Simulation summary

Compound	Symmetry	Case	Method	Strain averaged over the two transverse directions [%]
AgHg2InS4	I-42m	uniaxial strain ∥ [001]: +2%	r2SCAN	-0.866
TiSi3C4	P3m1	uniaxial strain ∥ [0001]: +0.8%	r2SCAN	-0.112